Computed values

Sn_Ga-H complex near the a-SiO2/a-InGaZnO4 interface (6.3 Å into the a-InGaZnO4 from interface 1) was studied in HISS (remark: one site in one model; shallow levels aren't counted), where its stable charge state q for any EF in the a-InGaZnO4 gap equals 2 e. W on Ga's site with added F near the interface of amorphous Al2O3 on amorphous InGaZnO4 (2.4 Å into the amorphous InGaZnO4 from interface 1) was studied in r2SCAN meta-GGA (remark: one site in one model; shallow levels aren't counted; includes a wider rearrangement of the stack), where its stable charge state q for any EF in the a-InGaZnO4 gap equals 2 e. Within r2SCAN meta-GGA, V_O with added H near the a-HfO2/a-InGaZnO4 interface (5.7 Å into the a-HfO2 from interface 1) (remark: one site in one model; shallow levels aren't counted; the passivant doesn't stay bonded at the defect; includes a wider rearrangement of the stack) is found to have a stable charge state q for any EF in the a-InGaZnO4 gap of 3 e.